r2SCAN+U run on normal spinel dimagnesium titanate, temperature: 300 finished: c-axis lattice thermal conductivity at 300 K from the Boltzmann transport equation with r2SCAN+U = 28.50 W m-1 K-1, relative increase in r²SCAN+U κ_ph at T = 300 K with isotope scattering switched off = 2.4 %
isotropic Eliashberg theory in PBEsol run on PaSn₄ (I4/m, No. 87) finished: superconducting critical temperature T_c from the isotropic Eliashberg equations = 0.0 K